First-principles data

We ran transition-state theory on optB88-vdW//r2SCAN+rVV10 on the reaction AlCl3 → AlCl2* + Cl* at a full inhibitor layer of aniline (bound by aniline → C6H6N* + ½ H2; 2.7 per nm²) on clean W(110) (1.48 nm² surface unit cell, gas-phase pressure of 10 Pa) (remark: not checked against measurements; the inhibitors move aside, over an unknown barrier; the product can fall back, so it assumes a further step that takes 1 s; with estimated vibrations) and found that its log10 of the net rate per site in s⁻¹ at 150 °C, ignoring competing reactions is -9.8, its log10 of the net rate per site in s⁻¹ at 250 °C, ignoring competing reactions is -8.0 and its log10 of the net rate per site in s⁻¹ at 350 °C, ignoring competing reactions is -6.8. When tricarbonyl(trimethylenemethane)ruthenium adsorbed on a full inhibitor layer of FC6H4NH2 (bound by FC6H4NH2 → C6H5NF* + ½ H2; 2.5 per nm²) on clean Ru(0001) (1.57 nm² surface unit cell, gas-phase pressure of 10 Pa) is calculated with transition-state theory on rev-vdW-DF2//r2SCAN+rVV10 (remark: not checked against measurements; with estimated vibrations), the log10 of the equilibrium site occupancy (fraction of sites) by the intact molecule at 250 °C, neglecting reactions is -9.1. We ran transition-state theory on optB88-vdW//r2SCAN+rVV10 on the reaction Ru(acac)2(CO)2 → Ru(acac)2(CO)* + CO* (Ru(acac)2(CO)2 = bis(acetylacetonato)dicarbonylruthenium) on bare Pt(111) (1.67 nm² cell, gas at 10 Pa) (remark: r2SCAN+rVV10 missed its lab check on sticking probabilities; the adsorbed molecule has a nearly broken bond; with estimated vibrations) and found that its log10[k(250 °C)/s⁻¹] for the adsorbed precursor state reacting is 4.1. When bis(ethylcyclopentadienyl)ruthenium adsorbed on a full inhibitor layer of butylphosphonic acid (bound by BuPO3H2 → PC4H10O3* + H*; 2.8 per nm²), less one molecule per cell, on wurtzite CoO(0001) with 5.7 bridging OH per nm² (a model of cobalt's native oxide) (1.40 nm² cell) is calculated with transition-state theory on r2SCAN+rVV10 (remark: not checked against measurements; with estimated vibrations), the log10 of the prefactor of molecular desorption in s⁻¹ at 250 °C is 18.2.